DFT results

Formula  Symmetry  System  Functional  c-axis lattice thermal conductivity at room temperature from the Boltzmann transport equation with r2SCAN [W/m-K]
VAl3O7  R3m, no. 160  temperature: 300  r²SCAN  7.31
SnInSbO6  P42nm, no. 102  temperature: 300  r²SCAN  32.56
GaBe2CuTe4  I-4, no. 82  temperature: 300  r²SCAN  16.98
CdRb2GeTe4  I-42m, no. 121  temperature: 300  r²SCAN  1.25